Simulation summary

| formula | case | theory | remark | result |
|---|---|---|---|---|
| one Bi atom on free-standing monolayer 1H-MoS2 with Nb in place of one Mo | - | HSE06+rVV10 on r2SCAN+rVV10 geometries | the same calculation in r2SCAN+rVV10 missed its lab check | E_ads at the most favorable site, referenced to the isolated atom, positive for binding 1.62 eV; energy at the top of the pass-through barrier, relative to the atom far from the sheet 6.42 eV; relative energy of the deepest site (zero: adatom on pristine sheet) -1.25 eV; saddle-point energy for permeation through the sheet, relative to an adatom on the pristine sheet 6.78 eV |
| gas-phase ion-pair dissociation e⁻ + LaCl3(OH2) → LaCl2(OH2)⁺ + Cl⁻ + e⁻ | - | B2GP-PLYP-D3(BJ)//ωB97X-D3(BJ) | not checked against measurements | thermochemical reaction threshold ΔE(0 K) 7.32 eV |
| bare Cu(111) | reaction [C6H8]H* + RuO4 → [C6H8]ORuO2(OH)* at a full inhibitor layer of 1-hexyne (bound by BuCCH → C6H9* + ½ H2; 6.1 per nm²), 1.48 nm² cell | rev-vdW-DF2//r2SCAN+rVV10 | not checked against measurements; an unconfirmed saddle | ETS − E(separated reactants) 0.35 eV |
| H/Si(110) | reaction SnCl4(g) + H* → SnCl3* + HCl(g) (exchange with a surface group; the two bonds swap partners) at a surface Si atom, 1.25 nm² surface cell | transition-state theory on HSE06-D3(BJ)//r2SCAN+rVV10 | not checked against measurements | lg(k/s⁻¹), adsorbed state → TS, at 800 °C 4.7; lg(k/s⁻¹), adsorbed state → TS, at 1000 °C 6.0 |
| otherwise clean InP(110) surface | reaction C2H5* → H* + C2H4(g) (β-hydride elimination; the group's β H atom goes to a surface P atom that is bonded to its site) at two bonded surface atoms (In-C2H5 and bare P), 1.47 nm² surface cell | r2SCAN+rVV10 | the reference surface relaxed to a lower form | zero-point vibrational energy correction to the barrier height -0.18 eV; ΔE_ZPE of the reaction, with the products at infinite separation -0.15 eV |
| one Sr atom on free-standing graphene with a single C vacancy | - | HSE06+rVV10 on r2SCAN+rVV10 geometries | the same calculation in r2SCAN+rVV10 missed its lab check | E_ads at the most favorable site, referenced to the isolated atom, positive for binding 3.50 eV; energy at the top of the pass-through barrier, relative to the atom far from the sheet 4.19 eV; relative energy of the deepest site (zero: adatom on pristine sheet) -2.48 eV; saddle-point energy for permeation through the sheet, relative to an adatom on the pristine sheet 5.20 eV |
| hydroxylated (0001) surface of α-Al2O3 with a bridging OH density of 15.3 nm⁻² | reaction O-H* + Mo(NtBu)2(NMe2)2 → O-Mo(NtBu)2(NMe2)* + HNMe2 (first ligand exchange), 1.37 nm² surface cell | r2SCAN+rVV10 | this method missed its lab check on barriers | energy barrier measured from the adsorbed state 0.76 eV; saddle-point energy relative to the separated reactants -0.27 eV |
| bare Al(111) | Cl atom (bonded to Al) of intact adsorbed AlCl3, coverage 0.91 per nm² | r2SCAN ΔSCF on r2SCAN+rVV10 geometries | not checked against measurements | Cl 2p3/2 XPS shift due to initial-state effects, relative to Al-bound Cl in AlCl3 vapor, after adding the work function of the surface without adsorbate -1.33 eV |